Formula & Space group & Theory & Mean Nd-site bond distance (CN = 6) [Å] \\
\hline
monoclinic double perovskite barium neodymium niobate & #12 & PBE & 2.335 \\